Crystal, Symmetry, System, Theory, Remark, Result
CaMgCu, "P4/nmm, No. 129", "neutral Ca monovacancy (V_Ca), 48-atom cell", r²SCAN, -, mean outward shift of the defect site's first shell of neighbours -0.018 Å; largest shift of a host atom 0.143 Å
Ga4N3P, "I-42m, No. 121", "neutral N monovacancy (V_N) (site 1 of 2), 32-atom cell", r²SCAN, -, mean outward shift of the defect site's first shell of neighbours -0.019 Å; largest shift of a host atom 0.077 Å
SrCaIr2Si2, "P4mm, No. 99", "neutral Sr monovacancy (V_Sr), 24-atom cell", r²SCAN, -, mean outward shift of the defect site's first shell of neighbours -0.009 Å; largest shift of a host atom 0.050 Å
YSc4In3N8, Pm, "neutral Y-on-In antisite (site 2 of 3), 32-atom cell", r²SCAN, -, mean outward shift of the defect site's first shell of neighbours 0.022 Å; largest shift of a host atom 0.047 Å
Pt5S3Se6Te, "P3m1, No. 156", "neutral antisite Se on the S sublattice (Se_S) (site 3 of 3), 45-atom cell", r2SCAN+D3(BJ), -, mean outward shift of the defect site's first shell of neighbours 0.053 Å; largest shift of a host atom 0.066 Å
Pb4S3Te, "Pm, No. 6", "neutral antisite Te on the S sublattice (Te_S) (site 1 of 3), 32-atom cell", r2SCAN+rVV10, -, mean outward shift of the defect site's first shell of neighbours 0.123 Å; largest shift of a host atom 0.270 Å
orthorhombic cordierite Mg2Al4Si5O18, -, "neutral Al monovacancy (V_Al) (site 2 of 2), 58-atom cell", r²SCAN, -, mean outward shift of the defect site's first shell of neighbours 0.023 Å; largest shift of a host atom 0.214 Å
Mn3CuAl4, "P4/mmm, No. 123", "neutral Mn monovacancy (V_Mn) (site 2 of 2), 32-atom cell", r²SCAN, -, mean outward shift of the defect site's first shell of neighbours -0.021 Å; largest shift of a host atom 0.047 Å
Ba2CuWO6, "I4/mmm, No. 139", "neutral O monovacancy (V_O) (5-fold site), 30-atom cell", r²SCAN, doubtful: a label or description may not fit the structure that was computed, mean outward shift of the defect site's first shell of neighbours 0.170 Å
ScGaO3, "R3, No. 146", "neutral antisite Ga on the Sc sublattice (Ga_Sc) (site 1 of 2), 40-atom cell", r²SCAN, -, mean outward shift of the defect site's first shell of neighbours -0.063 Å; largest shift of a host atom 0.143 Å
Pd14AuBi, "P4/mmm, No. 123", "neutral Pd monovacancy (V_Pd) (site 5 of 5), 32-atom cell", r²SCAN, -, mean outward shift of the defect site's first shell of neighbours -0.044 Å; largest shift of a host atom 0.083 Å
Ca2Pt7GaSi3, I-4m2, "neutral Pt vacancy (site 2 of 4), 26-atom cell", r²SCAN, -, mean outward shift of the defect site's first shell of neighbours 0.040 Å; largest shift of a host atom 0.064 Å
IrCo2Ni3Si6, "Pmm2, No. 25", "neutral Ni monovacancy (V_Ni) (site 1 of 3), 48-atom cell", r²SCAN, -, mean outward shift of the defect site's first shell of neighbours -0.030 Å; largest shift of a host atom 0.076 Å
Cs4SSe, "R-3m, No. 166", "neutral S monovacancy (V_S), 24-atom cell", r²SCAN, -, mean outward shift of the defect site's first shell of neighbours 0.171 Å; largest shift of a host atom 0.186 Å
Ga4AlSb5, "Cm, No. 8", "neutral Sb monovacancy (V_Sb) (site 4 of 5), 30-atom cell", PBEsol, -, mean outward shift of the defect site's first shell of neighbours -0.512 Å; largest shift of a host atom 0.778 Å
Fe4PtPd3, Cmmm, "neutral Pd vacancy (site 2 of 3), 32-atom cell", PBEsol, -, mean outward shift of the defect site's first shell of neighbours -0.040 Å; largest shift of a host atom 0.068 Å